Calculated properties

Task: estimate the GGA-PBEsol result for PdNi5Te6Se2 [R3m] (-1% biaxial strain in the (0001) plane).
Answer: volume 20.4 Å³ per atom

Q: What does r²SCAN give for ZrTi5O8 [Cmmm]?
A: The volume is 10.4 Å³ per atom.

Task: estimate the HSE06+D3 result for InSeBr [P3m1].
Answer: volume 28.9 Å³ per atom

Q: What does r²SCAN give for Rb4CuAgP2 [C2/m] (C2/m chemical order, 33% hetero-pairs)?
A: The volume is 30.3 Å³ per atom.